Calculated properties

With r²SCAN, we obtain for ScCoRuSi [F-43m] a L* value of 72, a colour parameter a* of 10, a CIE 1976 b* coordinate of 0.00 and a chroma C* of 10.
Calculations on TiFeRuIr [F-43m, #216] with r²SCAN yield an intensity reflection coefficient at 450 nm of 62 %, an intensity reflection coefficient at 550 nm of 55 %, an intensity reflection coefficient at 633 nm of 56 % and an intensity reflection coefficient at 650 nm of 58 %.
Calculations on Sc8PSe4S3 [R-3m, #166] with r²SCAN yield an average QTAIM charge of Sc of 1.62 e, an average QTAIM charge of P of -2.08 e, an average QTAIM charge of Se of -1.44 e and an average QTAIM charge of S of -1.70 e.
Calculations on VW3Cr4 [P4/mmm] with r²SCAN yield a free-carrier plasma energy without interband screening of 5.12 eV, a lowest of the three principal unscreened plasma energies of 4.77 eV, a total solar absorptance of an opaque surface of 39 %, a visible transmittance T_vis at a film thickness of 10 nm of 12 %, a hyperbolic spectral bandwidth Δ(ħω) of 0.00 eV and an average interband contribution to Im(ε) in the 800–2500 nm range of 31.
With r²SCAN, we obtain for V4SnGeN2 [P-6m2, #187] a plasma frequency of 3.29 eV, a Fermi-surface rms average of v_F of 2.70 ×10⁵ m/s, a ρλ of 15.8 ×10⁻¹⁶ Ω m², an ω_p,min of 1.93 eV, a maximum plasma frequency of 3.79 eV and a ρλ product along the best axis of 12.0 ×10⁻¹⁶ Ω m².
Calculations on Ca4GeP4 [P42/nmc, #137] with r2SCAN shifted to the HSE06 gap yield an ordinary refractive index at 589 nm of 3.41 and an index of refraction for c-polarized light (589 nm) of 3.38.
With r2SCAN+rVV10, we obtain for Ba2AlSe4 [P21/c, #14] a formation energy relative to the convex hull of 0.0 meV atom⁻¹, an E_coh of 4.53 eV atom⁻¹ and a density ρ of 4.83 g cm⁻³.
Calculations on La5Co2Ag2 [Cmce, #64] with r²SCAN yield a DOS at the Fermi level of 0.80 per eV per atom.
With r2SCAN+rVV10, we obtain for C18H14N4O2 [P-1] a 24 component of the elastic stiffness tensor in Voigt notation of -0.8 GPa, a 25 component of the elastic stiffness tensor in Voigt notation of -0.3 GPa, a 26 component of the elastic stiffness tensor in Voigt notation of 3.5 GPa, a 34 component of the elastic stiffness tensor in Voigt notation of 4.7 GPa, a 35 component of the elastic stiffness tensor in Voigt notation of -4.4 GPa and a 36 component of the elastic stiffness tensor in Voigt notation of -3.5 GPa.
With r2SCAN+rVV10, we obtain for InHF [C2/m, #12] a shortest H–H bond length of 0.75 Å and a d_NN(In–F) of 2.25 Å.
Calculations on SrYAgSe3 [C2/m, #12] with HSE yield a computed E_g of 1.52 eV.
With r²SCAN, we obtain for Ti2CuAu2 [C2/m, #12] a n(Ti 3d) per atom summed over filled states of 2.9, a titanium 3d band centre (filled states only, Fermi level at zero) of -1.83 eV, a n(Cu 3d) per atom summed over filled states of 9.7, a copper 3d band centre (filled states only, Fermi level at zero) of -3.23 eV, a n(Au 5d) per atom summed over filled states of 9.6 and a gold 5d band centre (filled states only, Fermi level at zero) of -5.42 eV.